MoCl6 [P-31m, trigonal], at p = 1 GPa by PET-OMAD-S+D3(BJ) (machine-learned potential) (remark: without LO-TO splitting) -> ω_max(Γ) 396 cm^-1
InHf4B2P [P-6m2, hexagonal] by HSE06 -> density of states within about 0.2 eV of the Fermi energy 0.378 states/eV per atom
In2Ba2O5 [C2/m, monoclinic] by r2SCAN (remark: doubtful: two programs disagree under PBEsol) -> harmonic mean of the directional hole effective masses 1.501 mₑ
Cu7Pd [Fm-3m, cubic] by r2SCAN+rVV10 -> density of states within about 0.2 eV of the Fermi energy 0.277 states/eV per atom
NiRhLu2 [P4/mmm, tetragonal] by HSE06 -> bulk modulus B 111 GPa
Al2BAs3 [I-4m2, tetragonal], at p = 8 GPa by PET-OMAD-S (machine-learned potential) -> mean atomic volume 18.1 Å^3/atom
AuRuSr2Si2 [P-4m2, tetragonal] by mBEEF (remark: doubtful: it includes the strain energy of another functional's geometry) -> formation energy -0.46 eV per atom
InPd3 [Pm-3m, cubic], uniaxially strained by +1.6% along [110] by SevenNet-0 (machine-learned potential) -> lowest optical phonon frequency at Γ (imaginary shown as negative) 95.42 cm^-1
SnRb2Cl4Br2 [I4/mmm, tetragonal] by PET-MAD-S 1.6+D3(BJ) (machine-learned potential) -> lowest optical phonon frequency at Γ (imaginary shown as negative) 17.60 cm^-1
K6B2AsP3 [P1] by PBEsol -> harmonic mean of the directional hole effective masses 1.129 mₑ, arithmetic mean of the Voigt and Reuss shear moduli 8.09 GPa, Young's modulus (Voigt–Reuss–Hill average) 21.34 GPa, highest zone-center phonon frequency of the computed cell 1106 cm^-1, formation energy referenced to the C2/c phases of K3BP2 and K3BAs2 0.318 meV atom⁻¹, ν_VRH 0.318
AlInCaGe2 [P3m1, trigonal] by r2SCAN -> mean atomic volume 23.4 Å^3/atom
MgZnTe2 [R3m], -0.75% biaxial strain in the (0001) plane by r2SCAN -> mean atomic volume 30.8 Å^3/atom
AlAsS4 [I-4, tetragonal] by TM -> computed smallest direct gap 2.021 eV
MnCd2S3 [P63mc, hexagonal], (11-20) biaxial strain, ε = +3% by WC (remark: not the ground state) -> largest local magnetic moment (spin contribution) 4.565 μB
K3F2Br [Immm, orthorhombic], uniaxial ε_[100] = +4.5%, ε⊥ = 0 by SG4 -> static dielectric constant ε0 7.6
K4SeSO6 [P3m1, trigonal], (0001) biaxial strain, ε = -3% by LDA -> mean atomic volume 16.5 Å^3/atom
Ca2Rh [Fm-3m] by LDA -> density of states within about 0.2 eV of the Fermi energy 0.793 states/eV per atom, Fermi velocity averaged over the Fermi surface 3.831 10⁵ m/s
Al4GeSiO10 [Amm2, orthorhombic] by SevenNet-0+D3(BJ) (machine-learned potential) -> lowest optical phonon frequency at Γ (imaginary shown as negative) 153.7 cm^-1
Ag3InAu4Sr4 [P1, triclinic] by r2SCAN -> longitudinal sound velocity vl (polycrystalline) 3.040 km s⁻¹, transverse elastic wave velocity in the polycrystal 1.465 km s⁻¹, θD^el 166.7 K
TaAsO5 [P4/nmm, tetragonal] by HSE06 -> crystal density 6.226 g/cm^3, mean nearest-neighbour distance 1.712 Å, lattice parameter along the a axis 6.714 Å, lattice constant c 3.974 Å, mean bond length between the As site and its 4 nearest neighbours 1.668 Å
ε-Cu3Sn [Pmmn], +1.5% shear strain between [010] and [100] by r2SCAN -> lowest optical phonon frequency at Γ (imaginary shown as negative) 92.84 cm^-1
Ru6Ge2Si [P-6, hexagonal] by MACE-MPA-0 (machine-learned potential) (remark: without LO-TO splitting) -> ω_max(Γ) 389 cm^-1
Ag4PdSc [F-43m, cubic] by PBEsol -> mean atomic volume 17.5 Å^3/atom
ZnZrHfN [C2/m, monoclinic] by HSE06 -> density of states within about 0.4 eV of the Fermi energy 0.326 states/eV per atom, formation energy referenced to the R-3m phases of Hf2ZnN and Zr2ZnN -5.402 meV atom⁻¹